formula & case & method & remark & passivation reaction energy (negative if exothermic) exchanging atoms with orthorhombic S8 and N2 molecules (Fermi level at mid-gap of GaN) [eV] \\
\hline
N dangling bond backed by three Ga, with the N replaced by S, near the Si$_3$N$_4$/polar GaN interfaces & Si$_3$N$_4$/GaN interface 2, nitrogen-polar (000$\bar{1}$) orientation of the GaN, 1.0 Å into the GaN & HISS & one site in one model; not checked against measurements & -1.40 \\
S substituted for the threefold-coordinated N of a dangling bond backed by three Ga, near the Al$_2$SiO$_5$/GaN(0001) interface & Al$_2$SiO$_5$/GaN interface 2, nitrogen-polar (000$\bar{1}$) orientation of the GaN, 1.2 Å into the GaN & HSE06 & one site in one model; not checked against measurements & -1.92 \\
N dangling bond backed by three Ga, with the N replaced by S, near the SiO$_2$/polar GaN interfaces & SiO$_2$/GaN interface 2, nitrogen-polar (000$\bar{1}$) orientation of the GaN, 1.1 Å into the GaN & HSE06 & one site in one model; not checked against measurements & -0.96 \\